Formula  Space group  Case  Functional  Remark  Result
a-InGaZnO<sub>4</sub>  -  In atom (bonded to 5 O; 3.44 Å from the defect) at interstitial H (charge -1; as H on metal; nearest metals Zn at 1.6 Å, Ga at 1.8 Å, Ga at 2.7 Å, In at 3.1 Å and Ga at 3.3 Å)  LAK on r2SCAN geometries  such values missed their lab check, which had only other elements; a learned potential made the glass; usually not the lowest form at this charge  C_Q (e²qQ/h) of ¹¹⁵In 175 MHz
amorphous ternary oxide containing indium and zinc in a mole ratio of 1 to 3  -  O atom (bonded to 1 In and 3 Zn; 3.92 Å from the defect) at interstitial H (charge -1; as H on metal; nearest metals Zn at 1.7 Å, Zn at 1.7 Å, In at 2.6 Å, Zn at 2.8 Å and Zn at 3.0 Å)  DFT-r2SCAN  such values missed their lab check; a learned potential made the glass; usually not the lowest form at this charge; includes a lasting rearrangement of the glass  ¹⁷O NMR quadrupolar coupling parameter C_Q 2.99 MHz; electric field gradient asymmetry parameter 0.68
polar orthorhombic hafnia  Pca2<sub>1</sub>  substitutional Ce impurity at the Hf site  r2SCAN with HSE06 band edges  less sure for a partly filled d or f shell; the host's gap may be too narrow; not checked against measurements  (0/-1) CTL above the VBM 3.69 eV; (0/-1) CTL below the CBM 2.39 eV
non-crystalline In–Ga–Zn oxide with [In]:[Ga]:[Zn] = 2:3:1  -  H atom (neighbours Ga at 1.54 Å (which has 3 O); nearest O at 2.24 and 2.62 Å) at an O vacancy holding one H (charge 0; as H on metal; the missing O was bonded to 2 Ga and 1 Zn; nearest metals Zn at 2.1 Å, In at 2.1 Å, In at 2.5 Å, Ga at 3.2 Å and Ga at 3.6 Å)  LAK on r2SCAN geometries  a learned potential made the glass; this form is never the stable one in HSE06  site-projected s spin magnetisation (PAW sphere) 0.002 electrons
Mo(OH)Cl4 adsorbed on Mo/Si-terminated tetragonal MoSi2(110)  -  -  optB88-vdW//rev-vdW-DF2  the same calculation in rev-vdW-DF2 missed its lab check  formation energy taking Mo(s), HCl(g), H<sub>2</sub>O(g) and H<sub>2</sub>(g) as the reference states -6.36 eV
amorphous SiO2 with 4.1 OH per nm²  -  reaction O-[C5H13O2Si]* + HfCp(NMe2)3 → O-Hf(C5H5)(NMe2)2* + [C5H13O2Si]NMe2 (HfCp(NMe2)3 = (cyclopentadienyl)tris(dimethylamido)hafnium) at a full inhibitor layer of trimethoxy(propyl)silane (bound by Si(nPr)(OMe)3 + H* → SiC5H13O2* + CH4O; 2.8 per nm²), 1.45 nm² cell  rev-vdW-DF2//r2SCAN+rVV10  not checked against measurements; from a constrained structure, not a true saddle; one patch of a glass that a learned potential made; the slab has a lower form  E<sub>TS</sub> relative to the separated reactants 3.88 eV; activation energy from the adsorbed state 4.52 eV
Ru(0001) (clean surface)  -  Cl atom (bonded to 3 Ru of the surface) of reacted HCl (split into Cl (on Ru) and H (on Ru)), coverage 0.99 per nm²  r2SCAN ΔSCF on r2SCAN+rVV10 geometries  other products may be lower  binding energy E<sub>b</sub> of the chlorine 2p3/2 level with respect to the Fermi energy after calibration to one experimental line 198.86 eV
step in which adsorbed CH<sub>3</sub>C(O)NCH and adsorbed O react to give adsorbed CH<sub>3</sub>C(O)NC and adsorbed OH on Co(0001)  -  -  r2SCAN+rVV10//rev-vdW-DF2  the same calculation in rev-vdW-DF2 missed its lab check; a lower path, on which other bonds change too, may exist  E<sub>TS</sub> − E<sub>IS</sub>, with the reactants adsorbed separately as the initial state 1.34 eV
AlI adsorbed on Mo(111)  -  -  optB88-vdW//rev-vdW-DF2  the same calculation in rev-vdW-DF2 missed its lab check on binding energies  adsorption Gibbs free energy ΔG<sub>ads</sub>(T, p) at T = 200 °C and p = 10 Pa, harmonic approximation -2.47 eV; adsorption Gibbs free energy ΔG<sub>ads</sub>(T, p) at T = 300 °C and p = 10 Pa, harmonic approximation -2.22 eV; adsorption Gibbs free energy ΔG<sub>ads</sub>(T, p) at T = 400 °C and p = 10 Pa, harmonic approximation -1.98 eV
zincblende SiGe  -  interstitial B atom, an ordered alloy, net spin 0 μB at charge +1 and 1 μB at charge 0, in a metastable form at charge 0  HISS  one charge is never the lowest (negative U); from an extrapolated curve; such values missed their lab check  reorganisation energy λ for q = 0, starting at the q = +1 equilibrium geometry 0.80 eV
NMe3 adsorbed on amorphous Al2O3 with 7.2 OH per nm²  -  coverage 0.90 per nm², intact  HSE06-D3//r2SCAN+rVV10  not checked against measurements; one small patch, and a learned potential made the glass; the surface is metastable, as it has a lower form  E<sub>slab</sub>+ads − E<sub>slab</sub> − E<sub>ads</sub>,free -1.35 eV
c-silicon  -  substitutional Au, charge 0, spin 1/2, about C1 symmetry, nucleus: Si with 4 Si at 2.35 to 2.36 Å, 7.79 Å from the atom with the most spin  DD-PBE0 on HSE06 geometries  not the lowest state that a search found; the ground state is unsure; the isotropic part lacks core polarization  A<sub>iso</sub>(²⁹Si) -17.4 MHz; anisotropic ²⁹Si hyperfine constant b (A∥ = a + 2b) -4.11 MHz
gaseous ZrF4(C2H4)⁻  -  doublet, anion of: (ethylene)tetrafluorozirconium  ωB97X-D3(BJ)  -  highest Hirshfeld spin population among the fluorine atoms 0.02; Hirshfeld spin population on the ethylene ligand 0.71
gas-phase dissociative electron attachment e⁻ + SiCl3(NHtBu) → SiCl3⁻ + NHtBu  -  -  B2GP-PLYP-D3(BJ)//ωB97X-D3(BJ)  not checked against measurements  0 K thermochemical threshold energy 1.63 eV
hydroxylated monoclinic ZrO2(-111), with 4.5 bridging OH per nm²  -  reaction HfCp2Cl2 → Hf(C5H5)2Cl* + Cl* (HfCp2Cl2 = dichlorobis(cyclopentadienyl)hafnium), 1.33 nm² cell, gas at 10 Pa  transition-state theory on optB88-vdW//r2SCAN+rVV10  r2SCAN+rVV10 missed its lab check on sticking probabilities; includes a rearrangement of the surface; the product can fall back, so it assumes a further step that takes 1 s  log10 of net reaction events per site per second at 150 °C, disregarding competing reactions 3.1; log10 of net reaction events per site per second at 250 °C, disregarding competing reactions 2.3; log10 of net reaction events per site per second at 350 °C, disregarding competing reactions 0.0; log10 of net reaction events per site per second at 450 °C, disregarding competing reactions -2.0
product complex of the gas-phase ligand exchange Pt(MeCp)(CH3)3 + AlI3 → Pt(MeCp)(CH3)2I + Al(CH3)I2  -  singlet  r2SCAN-D4//ωB97X-D3(BJ)  not checked against measurements  enthalpy at 298 K with respect to the infinitely separated reactants -75.2 kJ mol⁻¹
amorphous ternary oxide containing indium and gallium in a mole ratio of 1 to 1  -  O atom (bonded to 4 In; 3.66 Å from the defect) at an O vacancy holding two H (charge +2; as one H on metal and a hydroxyl; the missing O was bonded to 2 In and 1 Ga; nearest metals Ga at 1.9 Å, In at 2.3 Å, In at 2.3 Å, Ga at 3.6 Å and In at 3.7 Å)  DFT-r2SCAN  not checked against measurements; a learned potential made the glass; without the cell's charged background, about 0.2 eV higher per unit of positive charge; with the core hole its sign may differ  initial-state oxygen 1s core-electron binding energy minus its mean value in the film without defects -0.30 eV; defect-induced initial-state shift in the O 1s binding energy of the same atom 0.09 eV
Cl at the Cu(111)/β-Si<sub>3</sub>N<sub>4</sub>(0001) coincidence interface  -  one solute atom per 0.50 nm², matched at 9:1 surface cells, rotated by 0°, Si3N4 strained by -0.3% and -0.3%  RPBE  the same calculation in r2SCAN missed its lab check; an idealized interface, with no sites tried inside the Si3N4; the conductor would break within itself first; the fracture surfaces are metastable  Δ(2γ_int) per solute atom in the Rice-Wang model, solute on the Cu fracture surface (negative = embrittling) -2.19 eV
CdTe (cadmium telluride)  F-43m  in tension along [100], other stresses relaxed  DFT-r2SCAN  -  ε<sub>trans</sub> along [010] at ε<sub>axial</sub> = +1% -0.4 %; ε<sub>trans</sub> along [010] at ε<sub>axial</sub> = +2.5% -1.0 %; ε<sub>trans</sub> along [010] at ε<sub>axial</sub> = +5% -1.9 %; ε<sub>trans</sub> along [010] at ε<sub>axial</sub> = +7.5% -2.8 %; ε<sub>trans</sub> along [010] at ε<sub>axial</sub> = +10% -3.7 %; ε<sub>trans</sub> along [010] at ε<sub>axial</sub> = +12.5% -4.5 %
Nb (niobium)  Im-3m  Co<sub>i</sub> migration  DFT-r2SCAN  this method missed its lab check  maximum saddle-point energy along the path, referenced to the guest atom on a substitutional site 2.07 eV
beta-Si3N4  P63/m  S on N's site, on the N site with 3 Si neighbours at a mean 1.73 Å, net spin 0 μB at charge +1 and 1 μB at charge 0  DFT-r2SCAN  one charge is never the lowest (negative U); one vibration describes it poorly; from an extrapolated curve; such barriers missed their lab check, and real ones can be far lower  classical barrier for electron capture at charge state +1 (configuration-coordinate diagram) 0.07 eV; non-radiative electron-capture barrier by Marcus theory, starting from charge state +1 0.07 eV; Marcus barrier height for hole trapping at the defect with charge 0 0.14 eV
bare rutile TiO2(110)  -  N atom (in C6H18HfN3; bonded to 2 C and Hf; N-C 1.45 to 1.47 Å, N-Hf 2.07 Å) of the adsorbed product of the step Hf(NMe2)4 → Hf(NMe2)3* + NMe2*, coverage 0.87 per nm²  r2SCAN ΔSCF on r2SCAN+rVV10 geometries  its lab check passed, but had no case like this; the product may have lower forms  N 1s core-level binding energy (CLBE, from the surface's pre-adsorption vacuum level, aligned to one measured peak) 403.57 eV